Within LDA (VWN), Co<sub>3</sub>PtN (#221) is found to have a net magnetization of 0.97 μB per atom.
AlB2-type CrB2 (P6/mmm) was studied in MS-B86bl, where its net magnetization equals 0.65 μB per atom.
Within BEEF-vdW, corundum-type V2O3 (R-3c) is found to have a net magnetization of 0.80 μB per atom.
Within DFT-PBEsol, Ce<sub>3</sub>FeN (#221) (remark: not the ground state) is found to have a net magnetization of 0.30 μB per atom.